Computed values

DFT (PBEsol) run on In4AlPAs4 in Imm2 finished: formation energy = -0.2 eV/atom
r2SCAN meta-GGA run on KBiTe2 in R-3m (remark: without LO-TO splitting) finished: highest zone-center phonon = 130 cm-1